Calculated properties

LDA on r²SCAN+rVV10 geometries gives an unsupported (011) nanosheet comprising 4 cationic layers of orthorhombic Pca21-ZrO2 (polar direction [001], 1×2 periodicity, 1 O²⁻ relocated per 76 Å² cell (negative face → positive face, by as-cleaved polarity)) (remark: not checked against measurements; the film left that phase as it relaxed, and what it became depends on the search; rough, as the bare film leaves this phase) a ΔE per added surface charge pair vs. the bare slab (ΔE < 0 is favorable) of 2.171 eV. r²SCAN on r²SCAN+rVV10 geometries predicts that a free-standing (110) film of 2 cation layers cut from tetragonal (P42/nmc) Hf0.5Zr0.5O2 (indexed on a 3.6 × 3.6 × 5.2 Å cell, Hf and Zr in alternate planes, with 2 × (O replaced by 2 F) on each face per 26 Å² cell) (remark: not checked against measurements; the film left that phase as it relaxed, and what it became depends on the search; the bare film was held to its symmetry) has a reaction energy relative to the bare film per O replaced by 2 F, consuming HF and releasing H2O (negative if favorable) of -3.814 eV.